Simulation summary

ThRu (Pnma) | r2SCAN | enthalpy of formation: -0.50 eV per atom [expt.: ThRu (orthorhombic, Cmcm): formation enthalpy -121.8 kJ/mol (298 K)]
Hg4OF2 (Cc) | r²SCAN+rVV10 | enthalpy of formation: -0.90 eV per atom
KPd3As2 (No. 166) | r2SCAN | enthalpy of formation: -0.36 eV per atom
LiZnPS4 (No. 82) | PBE | enthalpy of formation: -0.67 eV per atom
AcVO4 (No. 141) | r2SCAN | enthalpy of formation: -3.30 eV per atom
Mn2TiRuO6 (No. 146) | r²SCAN+U | enthalpy of formation: -2.14 eV per atom
AsS3 (P6) | vdW-DF-cx | enthalpy of formation: 0.05 eV per atom
RbFe2O4 (No. 12) | r²SCAN+U | enthalpy of formation: -1.55 eV per atom
cubic SrCoO3 | PBE | enthalpy of formation: -1.69 eV per atom
Pt2GeS6 (No. 162) | HSE06+D3 | enthalpy of formation: -0.44 eV per atom
GdNiP (No. 187) | r2SCAN | enthalpy of formation: -1.29 eV per atom
Y2ZnSe4 spinel | r2SCAN | enthalpy of formation: -1.76 eV per atom
Li7MgN3 (No. 166) | r2SCAN | enthalpy of formation: -0.52 eV per atom
Li2CaAs2 (I4/mmm) | r²SCANh | enthalpy of formation: -0.96 eV per atom
Na2Li5F7 (No. 2) | r²SCAN+rVV10 | enthalpy of formation: -3.08 eV per atom
RePtAl3 (No. 156) | r2SCAN | enthalpy of formation: -0.46 eV per atom
TiFe2Co5 (No. 139) | r2SCAN | enthalpy of formation: -0.17 eV per atom
SrSeO3 (Pnma) | PBE | enthalpy of formation: -1.86 eV per atom [expt.: SrSeO3 (phase not stated): formation enthalpy -1051.8 kJ/mol (298.15 K, reaction calorimetry)]
MoPtSi (No. 189) | PBE | enthalpy of formation: -0.46 eV per atom
LiNiSnO4 (No. 74) | r2SCAN | enthalpy of formation: -1.65 eV per atom
CaGdMg6 (No. 225) | r2SCAN | enthalpy of formation: -0.06 eV per atom
BaSiOS2 (No. 4) | r²SCAN+rVV10 | enthalpy of formation: -2.17 eV per atom
Sr3La2Hf3O12 (No. 1) | r²SCAN+rVV10 | enthalpy of formation: -3.65 eV per atom
TlPb2Te4 (No. 164), non-spin-polarized | r²SCAN+rVV10 | enthalpy of formation: -0.33 eV per atom
BaNi6Sb2 (No. 63) | r2SCAN | enthalpy of formation: -0.11 eV per atom
Hf2SnS6 (No. 164) | r²SCAN+rVV10 | enthalpy of formation: -1.38 eV per atom
Rb2PdSe2S4 (No. 84) | r²SCAN+rVV10 | enthalpy of formation: -0.64 eV per atom
BaBeTiO4 (No. 147) | r2SCAN | enthalpy of formation: -3.21 eV per atom
CeFe2B2C (No. 139) | r2SCAN | enthalpy of formation: -0.34 eV per atom
InGa2AlSb4 (No. 82) | r2SCAN | enthalpy of formation: -0.24 eV per atom
UTaO5 (No. 28) | r²SCAN+rVV10 | enthalpy of formation: -3.33 eV per atom
NbMnPt2Sn2 (I-42d) | PBE | enthalpy of formation: -0.41 eV per atom